{"formula": "Ga2SSe2", "sg": "I41md", "xc": "LDA", "formation energy [eV/atom]": -0.59}
{"formula": "Zr4Zn3AgIn4", "sg": "Imm2", "xc": "HSE06", "formation energy [eV/atom]": -0.32}
{"formula": "B1 C1 Rb1", "sg": "P6_3/mmc, hexagonal", "xc": "PBEsol", "formation energy [eV/atom]": 0.39}
{"formula": "Al4 Pd5 Zn1", "sg": "P4/mmm, tetragonal", "xc": "PET-OMat-S (machine-learned potential)", "formation energy [eV/atom]": -0.82}
{"formula": "S4 Sn1 Ti1", "sg": "I-4, tetragonal", "xc": "r²SCAN", "formation energy [eV/atom]": -0.83}
{"formula": "Y4GaN5", "sg": "C2/m", "xc": "PET-OMat-S (machine-learned potential)", "formation energy [eV/atom]": -1.36}
{"formula": "NiSi2P3", "sg": "Imm2", "xc": "MACE-MPA-0 (machine-learned potential)", "formation energy [eV/atom]": -0.29}
{"formula": "ZnTl2Cl2", "sg": "I4/mmm", "xc": "PBEsol", "formation energy [eV/atom]": -0.45}
{"formula": "Lu1 O7 Sc1 Si2", "sg": "C2, monoclinic", "xc": "r²SCAN", "formation energy [eV/atom]": -3.50}
{"formula": "F1 Li2 O2 Rh1", "sg": "P-3m1, trigonal", "xc": "optB88-vdW", "formation energy [eV/atom]": -2.08}
{"formula": "Ca1 Cd4 Zn2", "sg": "I4/mmm, tetragonal", "xc": "r2SCAN+SOC", "formation energy [eV/atom]": -0.14}
{"formula": "ordered Ba0.25Ca0.75Si2", "sg": "R32, rhombohedral", "xc": "rev-vdW-DF2", "remark": "doubtful: it includes the strain energy of another functional's geometry", "formation energy [eV/atom]": -0.36}
{"formula": "Al2 Pd1 Ru1", "sg": "Fm-3m, cubic", "xc": "PBEsol", "formation energy [eV/atom]": -0.81}
{"formula": "Ag3 Ti2", "sg": "C2/m, monoclinic", "xc": "r²SCAN", "formation energy [eV/atom]": 0.08}
{"formula": "AgBrCl", "sg": "P21/m", "xc": "rVV10", "formation energy [eV/atom]": -0.52}
{"formula": "Cl2 Co1 O2 Sr2", "sg": "I4/mmm, tetragonal", "xc": "optB86b-vdW", "remark": "doubtful: it includes the strain energy of another functional's geometry", "formation energy [eV/atom]": -2.32}
{"formula": "O2 Se1", "sg": "P2_12_12_1, orthorhombic", "xc": "r2SCAN+rVV10", "formation energy [eV/atom]": -0.73, "experimental value": "O2 Se1 (P42/mbc): formation enthalpy -53.9 kcal/mol (crystalline, rotating bomb calorimetry)"}
{"formula": "As1 Br3 Cd3", "sg": "Pm, monoclinic", "xc": "r2SCAN+D3(BJ)", "remark": "doubtful: it includes the strain energy of another functional's geometry", "formation energy [eV/atom]": -0.79}
{"formula": "MnFePdGa", "sg": "F-43m", "xc": "r²SCAN", "remark": "doubtful", "formation energy [eV/atom]": -0.21}
{"formula": "ScSbSeTe2", "sg": "C2/m", "xc": "r2SCAN+rVV10", "formation energy [eV/atom]": -0.94}
{"formula": "Ga1 Mn2 Si1", "sg": "P4/mmm, tetragonal", "xc": "HSE06", "remark": "doubtful", "formation energy [eV/atom]": 0.00}
{"formula": "Al1 Li2 S2 Se2 Tl1", "sg": "C2, monoclinic", "xc": "PBEsol", "formation energy [eV/atom]": -0.89}
{"formula": "ordered SrZr0.5Ti0.5O3", "sg": "Pm, monoclinic", "xc": "r²SCAN", "formation energy [eV/atom]": -3.40}
{"formula": "Cr1 Hf2 In1", "sg": "P4/mmm, tetragonal", "xc": "HSE06", "formation energy [eV/atom]": 0.09}